[PET-OMat-S+D3(BJ) (machine-learned potential)] Hf2 S6 Sn1 [#162]: lowest ω_opt(Γ) (< 0 if imaginary) = 45.45 cm^-1
[SevenNet-l3i5 (machine-learned potential)] (010)-oriented La1 N2 O1 Ta1 surface [#57], 8.4 Å slab: surface energy per unit area = 1.24 J/m2
[HSE06+D3] Se2 Te1 [#166]: mean atomic volume = 28.1 Å^3/atom
[r²SCAN+rVV10] zinc telluride [#216], P-for-Zn substitution, 1/16 substitution: total magnetization of the cell = 1 Bohr magnetons, maximum site-projected spin moment = 0.423 Bohr magnetons
[DFT (PBEsol)] (110)-oriented Mo1 Ni1 Ti4 surface [#123], 6.6 Å slab: surface energy per unit area = 2.07 J/m2
[HSEsol] Ti5Ga11 [P4mm]: density of states N(E) averaged over approximately E_F ± 0.4 eV = 0.264 states/eV per atom
[MACE-MPA-0 (machine-learned potential)] ordered Ga0.4Al0.6Sb0.2P0.8 [#8]: mean atomic volume = 22.3 Å^3/atom
[DFT-LDA] RbBi2Br7 [P-1], (100) surface, 14.7 Å film: calculated direct gap E_g,dir = 2.207 eV
[r²SCAN+D3(BJ)] S2 Se4 Ti1 Zr2 [#156], neutral antisite Zr on the Se sublattice (site 2 of 4), periodic cell with 36 atoms (remark: doubtful: a label or description may not fit the structure that was computed): average outward relaxation of the first-neighbor shell around the defect = -0.025 Å, maximum host-atom displacement Δr_max = 0.136 Å
[HISS+SOC] Al4 Hf1 Ti2 [#139], In-for-Al substitution, 1/16 substitution: density of states N(E) averaged over approximately E_F ± 0.4 eV = 0.449 states/eV per atom
[rev-vdW-DF2] S6 Sn2 Ti1 [#162]: density of states N(E) averaged over approximately E_F ± 0.2 eV = 0.168 states/eV per atom
[DFT (PBEsol)] ScIrAl2 [Cmcm], (001) surface, 3.5 Å film: surface energy per unit area = 1.90 J/m2
[PET-MAD-S 1.6 (machine-learned potential)] AgSn2As3 [Cc]: polycrystalline shear modulus in the Voigt-Reuss-Hill approximation = 18.13 GPa, polycrystalline Young's modulus (Hill) = 48.86 GPa, ν (Hill average) = 0.347, polycrystalline longitudinal elastic wave velocity v_l = 3.701 km s⁻¹, transverse acoustic velocity v_T in polycrystalline form = 1.791 km s⁻¹, θ_D from the mean sound velocity = 197.6 K
[DFT (r2SCAN)] Nb1 Pd1 Zn2, film with its surfaces parallel to the (110) planes, slab thickness of about 8 Å, indexed in the ordered cell, Nb atoms nearest the surface replaced with Ti: calculated band gap = 0.00 eV
[DFT (r2SCAN)] Cs1 Gd1 S2 [#166], Ba-for-Cs substitution, 1/7 substitution (remark: doubtful: it includes the strain energy of another functional's geometry): ΔE_sub = -0.23 eV
[evGW@r²SCAN] CaTi2O4-type magnesium aluminum oxide, Ga-for-Al substitution, 1/20 substitution: calculated widest band gap in the vicinity of the Fermi level = 8.678 eV, calculated energy gap between occupied and unoccupied states = 8.678 eV